alpha-Al2O3, Mg–Cu complex (Mg_Al–Cu_i), charge +1, spin 1/2, about C1 symmetry, nucleus: Cu with 6 O at 1.94 to 2.09 Å, 1 Mg at 2.20 Å and 1 Al at 2.26 Å, part of the defect and with the most spin
functional: PBEsol on HSE06 geometries
remark: transition-metal guests' couplings missed their lab check; much of the isotropic part may be the PAW potential's error; the orbital term is left out, and may be large
⁶³Cu isotropic hyperfine constant: -193 MHz